Calculated properties

## trigonal Cd$_2$NaKSb$_2$ (space group P$\bar{3}$m1), strontium replacing potassium (SrK), 1 in 4
r2SCAN results
energy of substitution: -0.51 eV

## Ti3NiS6 (space group P-31c), Hf substituting for Ti (site 2 of 2), 1 in 12
r2SCAN results
energy of substitution: -0.38 eV

## orthorhombic iridium(III) sulfide (Ir$_2$S$_3$) (space group Pbcn), lead replacing iridium (PbIr), 1 in 16
r2SCAN results
energy of substitution: 2.41 eV

## ilmenite zinc metastannate, calcium replacing zinc (CaZn), 1 in 8
r2SCAN results
energy of substitution: -3.45 eV

## rhombohedral CuAgF$_6$ (space group R$\bar{3}$), gold replacing copper (AuCu), 1 in 4
r2SCAN+rVV10 results
energy of substitution: 1.83 eV

## hexagonal AlZnCuY$_3$Mg$_3$ (space group P$\bar{6}$), lutetium replacing yttrium (LuY), 1 in 9
PBEsol results
energy of substitution: 0.17 eV

## tetragonal CoIrMn$_2$Ti$_2$Ge$_2$ (space group P$\bar{4}$m2), gold replacing cobalt (AuCo), 1 in 4
r2SCAN+rVV10 results
remark: doubtful: it includes the strain energy of another functional's geometry
energy of substitution: 2.40 eV

## trigonal AlFe$_8$Ti$_3$ (space group P3m1), manganese replacing titanium (MnTi) (next to 1 Al, 12 Fe and 3 Ti), 1 in 9
r2SCAN results
remark: doubtful
energy of substitution: 0.75 eV

## tetragonal ScGeO (space group P4/nmm), selenium replacing oxygen (SeO), 1 in 8
r2SCAN results
energy of substitution: 6.60 eV

## IrRhCoAl3 (space group P4mm), Pt substituting for Ir, 1 in 4
BLYP results
remark: doubtful: it includes the strain energy of another functional's geometry
energy of substitution: 0.27 eV

## triclinic Mo$_3$TaSe$_7$Te (space group P1), arsenic replacing selenium (AsSe) (site 1 of 7), 1 in 14
r2SCAN+D3(BJ) results
energy of substitution: 1.49 eV

## WMoIr3Co3 (space group P-6m2), Mn substituting for Co, 1 in 9
HSE06 results
remark: doubtful: it includes the strain energy of another functional's geometry
energy of substitution: 0.19 eV

## HfTiGe (space group P31m), Mo substituting for Hf, 1 in 9
SevenNet-0 (machine-learned potential) results
energy of substitution: 0.81 eV

## Rh (space group Fm-3m), Sc substituting for Rh, 1 in 27
rev-vdW-DF2 results
remark: doubtful: it includes the strain energy of another functional's geometry
energy of substitution: -2.10 eV

## ScAl2 (space group P63/mmc), Y substituting for Sc, 1 in 12
r2SCAN results
energy of substitution: -0.01 eV

## monoclinic Ga$_4$ZnMgO$_8$ (space group C2/m), cadmium replacing gallium (CdGa) (4-fold site), 1 in 8
BEEF-vdW results
remark: doubtful: it includes the strain energy of another functional's geometry
energy of substitution: 3.56 eV